Compound & Case & Method & N–Ga bond length at the defect [Å] \\
\hline
rocksalt magnesia & (Ga_Mg–N_O) defect complex, charge 0, C4v symmetry & HSE06 at r2SCAN's lattice & 1.914 \\